DFT results

r2SCAN meta-GGA run on BaS3 [P-421m] finished: net spin moment = 0.0 μB/atom
r2SCAN+rVV10 run on Ga4GeSb2Te [I-4], (112) surface finished: γ_surf = 0.8 J/m²
r2SCAN+rVV10 run on (111) AlGd3O surface [Pm-3m] finished: vacuum work function = 3.6 eV
r2SCAN+U, at the ground state's structure run on NaSr4B3N6 [Im-3m] finished: estimated E_C − E_5d(Ce³⁺) = -0.03 eV
r2SCAN meta-GGA run on CoRuO4 [Cmmm], (100) surface finished: vacuum work function = 6.5 eV
r2SCAN meta-GGA run on zinc-blende MgSe [F-43m], (211) surface finished: γ_surf = 0.7 J/m²
r2SCAN meta-GGA run on Au6Tl4Se5 [P-62c] finished: V/N = 28 Å³ per atom
the study of adsorption in HSE06 (starting from r2SCAN+rVV10's structures) run on (010) Zn2MgSe3 surface [Cc] finished: O adsorption energy (HSE06) = 1.91 eV, S adsorption energy (HSE06) = 0.70 eV, E_ads(O) − E_ads(S) (HSE06) = 1.21 eV